DFT results

formula, space group, case, method, remark, result
Fr2NaAsBr6, "Fm-3m, No. 225", "substitutional P impurity at the As site, substitution level 1/4", r2SCAN, -, lattice constant a 11.15 angstrom; average of the 6 shortest interatomic distances from the doping site 2.596 angstrom; change in cell volume per atom -0.679 %
SrAgCuSi2 (strontium silver copper silicide), "I-4m2, No. 119", "substitutional Cd impurity at the Ag site, substitution level 1/5", LDA, doubtful: it includes the strain energy of another functional's geometry, ΔE_sub 0.23 eV
Au3In5Sb (gold indium antimonide), "Imm2, No. 44", "(010) face, 7.0-Å-thick slab", HSE06, doubtful, work function 4.09 eV
Ag2Al, Cm, "(010) surface, 5.8 Å film", r2SCAN, doubtful, N(E) within ~0.2 eV of EF 0.242 states/eV per atom
ordered CdS0.2Se0.8, "I-4, No. 82", "(100) face, 4.8-Å-thick slab", PBEsol, -, calculated minimum vertical band gap 1.658 eV
Hf2TaSe6 (hafnium tantalum selenide), -, sheet, optB86b-vdW, -, work function 5.12 eV
Sc4AgZn2In, R-3m, "Al substituting for Zn, 1 in 8", r2SCAN, -, lattice constant a 4.833 angstrom; c 23.69 angstrom; average of the 14 shortest interatomic distances from the doping site 3.159 angstrom; change in cell volume per atom 0.272 %
Mn8N (manganese nitride), -, "(111) film, thickness t ≈ 8 Å", HSE06, -, calculated bandgap 0.00 eV
BeAg2SnTe4 (beryllium silver tin telluride), "I-42m, No. 121", "(100) face, 12.1-Å-thick slab", r2SCAN, -, mean nearest-neighbour distance 2.605 angstrom; z_max − z_min of the slab's atomic positions 12.08 angstrom; shortest interatomic distance d_min 2.467 angstrom
Ge2Sb4Se3Te5, "R3m, No. 160", -, optB88-vdW, doubtful: it includes the strain energy of another functional's geometry, enthalpy of formation -0.18 eV per atom
RaMnTeO6, "P312, No. 149", "neutral interstitial Ar atom, 27-site supercell, all Δμ = 0 relative to the elemental phases", r2SCAN, -, E_f 2.18 eV
WMo2VTe8 (tungsten molybdenum vanadium telluride), "P-6m2, No. 187", "neutral Mo interstitial, simulation box of 36 atoms", HSE06, -, calculated occupied-unoccupied gap 0.000 eV
Na3Ca3AlP4, P63mc, "neutral P-on-Al antisite, 44-atom cell, from the pure elements", HSE06, doubtful: it includes the strain energy of another functional's geometry, E_f 2.89 eV
Ba2UNiO6, Fm-3m, "N substituting for O, 1 in 18", HSE06, doubtful, calculated largest spacing between adjacent energy levels near the Fermi level 1.203 eV
alpha-Zn3P2, P42/nmc, "Br substituting for P (site 1 of 3), 1 in 16", r2SCAN, -, lattice constant a 8.123 angstrom; c 11.31 angstrom; average of the 4 shortest interatomic distances from the doping site 2.756 angstrom; change in cell volume per atom 2.083 %
MgPb3S4, R-3m, -, LDA, -, mh* (harmonic average over directions) 0.187 mₑ